First-principles data

Crystal	System	Theory	Remark	Result
wurtzite Al0.67Sc0.33N with Ga on 16.7% of the cation sites	(0001) film at +1% biaxial strain, one quasi-random Al24Sc16Ga8N48 cell, lowest unconstrained path found for polarization reversal in 48 formula units	HSE06 on r2SCAN+rVV10 geometries	not checked against measurements	switching barrier E$_{b}$ 65.3 meV per formula unit
Sr-doped polar orthorhombic HfO$_{2}$ (Pca2₁) with Sr on 3.12% of cation sites and charge-compensating vacancies on 1.56% of O sites	(111) film, 0% biaxial strain, Hf$_{31}$SrO$_{63}$ SQS cell, homogeneous polarization switching via the tetragonal phase	DFT-r2SCAN	not checked against measurements; the tetragonal structure is distorted	switching barrier E$_{b}$ 66.8 meV per formula unit; energy of the switched state referenced to the as-built state, dopants staying on the same sites 28.9 meV per formula unit; spontaneous polarisation along c, taken as half the switched charge 47.6 μC/cm2
Hf$_{0.5}$Zr$_{0.5}$O$_{2}$:Si (Pca2₁, Si on 6.25% of cation sites)	(111) film with ε$_{xx}$ = ε$_{yy}$ = 0% in the film plane, one Hf$_{15}$Zr$_{15}$Si$_{2}$O$_{64}$ SQS supercell, homogeneous reversal via space group Pbcm, O atoms traversing the cation planes	DFT-PBEsol	not checked against measurements	switching barrier E$_{b}$ 185.2 meV per formula unit; energy of the switched state referenced to the as-built state, dopants staying on the same sites -1.5 meV per formula unit; spontaneous polarisation along c, taken as half the switched charge 80.0 μC/cm2
In-doped polar orthorhombic HfO$_{2}$ (Pca2₁) with In on 12.5% of cation sites and charge-compensating vacancies on 3.12% of O sites	stress-free, single Hf$_{28}$In$_{4}$O$_{62}$ special quasirandom structure, collective polarization reversal through the Pbcm intermediate with oxygen crossing the cation planes	DFT (LDA)	not checked against measurements	switching barrier E$_{b}$ 154.4 meV per formula unit; energy of the switched state referenced to the as-built state, dopants staying on the same sites 6.8 meV per formula unit; spontaneous polarisation along c, taken as half the switched charge 69.0 μC/cm2
Ca/Hf co-substituted wurtzite AlN with cation-site fractions of 8.33% Ca and 8.33% Hf	zero external stress, single Al$_{40}$Ca$_{4}$Hf$_{4}$N$_{48}$ SQS cell, lowest-lying free (unconstrained) switching path found, 48-f.u. cell	DFT-PBEsol	not checked against measurements	switching barrier E$_{b}$ 69.7 meV per formula unit
polar orthorhombic ZrO$_{2}$ (space group Pca2₁)	(111) film, +3% biaxial strain, homogeneous switching via Pbcm with O crossing the cation planes	DFT (LDA)	not checked against measurements	switching barrier E$_{b}$ 165.6 meV per formula unit; spontaneous polarisation along c, taken as half the switched charge 72.7 μC/cm2
wurtzite AlN with Sc on 27.1% of the cation sites	stress-free, one quasi-random Al35Sc13N48 cell, lowest unconstrained path found for polarization reversal in 48 formula units	DFT-r2SCAN	not checked against measurements	switching barrier E$_{b}$ 70.8 meV per formula unit
Hf$_{0.5}$Zr$_{0.5}$O$_{2}$:Ce (Pca2₁, Ce on 3.12% of cation sites)	stress-free, single Zr$_{16}$Hf$_{15}$CeO$_{64}$ special quasirandom structure, collective polarization reversal through the Pbcm intermediate with oxygen crossing the cation planes	DFT (LDA)	not checked against measurements	switching barrier E$_{b}$ 146.8 meV per formula unit; energy of the switched state referenced to the as-built state, dopants staying on the same sites 0.0 meV per formula unit; spontaneous polarisation along c, taken as half the switched charge 67.6 μC/cm2
Hf$_{0.5}$Zr$_{0.5}$O$_{2}$ (polar orthorhombic, Pca2_1) co-doped with Al on 6.25% and Y on 6.25% of cation sites, with charge-compensating vacancies on 3.12% of the O sublattice	zero external stress, single Hf$_{14}$Zr$_{14}$Al$_{2}$Y$_{2}$O$_{62}$ SQS cell, lowest-lying free (unconstrained) switching path found, 32-f.u. cell	DFT (LDA)	not checked against measurements	switching barrier E$_{b}$ 45.5 meV per formula unit
Lu-doped polar orthorhombic HfO$_{2}$ (Pca2₁) with Lu on 12.5% of cation sites and charge-compensating vacancies on 3.12% of O sites	σ = 0, one Hf$_{28}$Lu$_{4}$O$_{62}$ SQS supercell, coherent polarization reversal with polar/spacer layer exchange	DFT-PBEsol	not checked against measurements	switching barrier E$_{b}$ 48.4 meV per formula unit; energy of the switched state referenced to the as-built state, dopants staying on the same sites 36.5 meV per formula unit; spontaneous polarisation along c, taken as half the switched charge 44.4 μC/cm2
polar orthorhombic (Pca21) HfO2	(111) film at +2% biaxial strain, uniform polarization reversal with the polar and spacer layers swapping roles	DFT (LDA)	not checked against measurements	switching barrier E$_{b}$ 101.6 meV per formula unit; spontaneous polarisation along c, taken as half the switched charge 52.0 μC/cm2
polar orthorhombic Hf$_{0.5}$Zr$_{0.5}$O$_{2}$ doped with 6.25% Al (cation-site basis) with both compensating (1.56%) and uncompensated (3.12%) vacancies on the O sites	zero external stress, single Hf$_{15}$Zr$_{15}$Al$_{2}$O$_{61}$ SQS cell, lowest-lying free (unconstrained) switching path found, 32-f.u. cell	DFT (LDA)	not checked against measurements; the saddle is unconfirmed; a path that begins at a vacancy wasn't tried	switching barrier E$_{b}$ 64.4 meV per formula unit
polar orthorhombic (Pca21) ZrO2 with Sr on 3.12% of the cation sites and compensating vacancies on 1.56% of the O sites	(001) film at -1% biaxial strain, one quasi-random Zr31SrO63 cell, uniform polarization reversal with the polar and spacer layers swapping roles	DFT-r2SCAN	not checked against measurements	switching barrier E$_{b}$ 47.5 meV per formula unit; energy of the switched state referenced to the as-built state, dopants staying on the same sites 23.4 meV per formula unit; spontaneous polarisation along c, taken as half the switched charge 50.3 μC/cm2
wurtzite GaN alloyed with Sc at 41.7% of the cation sites	(0001) thin film, -3% epitaxial strain, one Ga$_{28}$Sc$_{20}$N$_{48}$ SQS supercell, lowest unconstrained path found for ferroelectric switching of 48 f.u.	HSE06 on r2SCAN+rVV10 geometries	not checked against measurements	switching barrier E$_{b}$ 73.2 meV per formula unit
Hf$_{0.75}$Zr$_{0.25}$O$_{2}$ in the polar orthorhombic phase (space group Pca2_1, No. 29) with uncompensated V_O on 4.69% of O sites	zero stress, single Hf$_{24}$Zr$_{8}$O$_{61}$ SQS, homogeneous polarization switching via the tetragonal phase	r2SCAN+rVV10	not checked against measurements	switching barrier E$_{b}$ 66.2 meV per formula unit; energy of the switched state referenced to the as-built state, dopants staying on the same sites 5.1 meV per formula unit; spontaneous polarisation along c, taken as half the switched charge 55.1 μC/cm2
wurtzite GaN with B on 8.33% of the cation sites	(0001) film at -3% biaxial strain, one quasi-random Ga44B4N48 cell, uniform polarization reversal through the layered hexagonal structure	DFT-r2SCAN	not checked against measurements	switching barrier E$_{b}$ 532.6 meV per formula unit; energy of the switched state referenced to the as-built state, dopants staying on the same sites -0.3 meV per formula unit
polar orthorhombic (Pca21) Hf0.5Zr0.5O2 with Al on 6.25% of the cation sites and compensating vacancies on 1.56% of the O sites	(001) film at -3% biaxial strain, one quasi-random Hf15Zr15Al2O63 cell, uniform polarization reversal through the tetragonal structure	r2SCAN+rVV10	not checked against measurements	switching barrier E$_{b}$ 74.5 meV per formula unit; energy of the switched state referenced to the as-built state, dopants staying on the same sites 42.5 meV per formula unit; spontaneous polarisation along c, taken as half the switched charge 54.4 μC/cm2
oxygen-deficient wurtzite Zn$_{0.67}$Mg$_{0.33}$O (2.08% of O sites vacant, no charge compensation)	zero external stress, single Zn$_{32}$Mg$_{16}$O$_{47}$ SQS cell, lowest-lying free (unconstrained) switching path found, 48-f.u. cell	HSE06 on r2SCAN+rVV10 geometries	not checked against measurements; its saddle is one of uniform reversal	switching barrier E$_{b}$ 70.3 meV per formula unit
wurtzite AlN alloyed with B at 16.7% of the cation sites	(0001) thin film, in-plane biaxial strain +1%, one Al$_{40}$B$_{8}$N$_{48}$ quasirandom supercell, homogeneous ferroelectric switching along the path through the planar h-BN-like configuration	r2SCAN+rVV10	not checked against measurements	switching barrier E$_{b}$ 326.9 meV per formula unit; energy of the switched state referenced to the as-built state, dopants staying on the same sites 1.6 meV per formula unit
polar orthorhombic (Pca21) ZrO2 with Sn on 3.12% of the cation sites	stress-free, one quasi-random Zr31SnO64 cell, uniform polarization reversal with oxygen crossing the cation planes, through Pbcm	DFT-r2SCAN	not checked against measurements	switching barrier E$_{b}$ 143.0 meV per formula unit; energy of the switched state referenced to the as-built state, dopants staying on the same sites 0.1 meV per formula unit; spontaneous polarisation along c, taken as half the switched charge 69.2 μC/cm2
HfO$_{2}$ (polar orthorhombic, Pca2_1) co-doped with Y on 6.25% and Ce on 3.12% of cation sites, with charge-compensating vacancies on 1.56% of the O sublattice	stress-free, single Hf$_{29}$Y$_{2}$CeO$_{63}$ special quasirandom structure, collective polarization reversal through the Pbcm intermediate with oxygen crossing the cation planes	r2SCAN+rVV10	not checked against measurements	switching barrier E$_{b}$ 161.0 meV per formula unit; energy of the switched state referenced to the as-built state, dopants staying on the same sites 15.1 meV per formula unit; spontaneous polarisation along c, taken as half the switched charge 68.6 μC/cm2
wurtzite GaN with Sc on 25% of the cation sites	(0001) film at 0% biaxial strain, one quasi-random Ga36Sc12N48 cell, lowest unconstrained path found for polarization reversal in 48 formula units	DFT-r2SCAN	not checked against measurements	switching barrier E$_{b}$ 92.0 meV per formula unit
Ca/Si co-substituted wurtzite AlN with cation-site fractions of 8.33% Ca and 8.33% Si	(0001) thin film, -3% epitaxial strain, one Al$_{40}$Ca$_{4}$Si$_{4}$N$_{48}$ SQS supercell, lowest unconstrained path found for ferroelectric switching of 48 f.u.	DFT-PBEsol	not checked against measurements	switching barrier E$_{b}$ 87.0 meV per formula unit
Hf$_{0.5}$Zr$_{0.5}$O$_{2}$ (polar orthorhombic, Pca2_1) co-doped with Y on 12.5% and Ce on 6.25% of cation sites, with charge-compensating vacancies on 3.12% of the O sublattice	stress-free, single Hf$_{13}$Zr$_{13}$Y$_{4}$Ce$_{2}$O$_{62}$ special quasirandom structure, collective polarization reversal through the Pbcm intermediate with oxygen crossing the cation planes	HSE06 on r2SCAN+rVV10 geometries	not checked against measurements; the polar phase is strongly distorted; a more distorted form of the stress-free polar phase is lower	switching barrier E$_{b}$ 159.3 meV per formula unit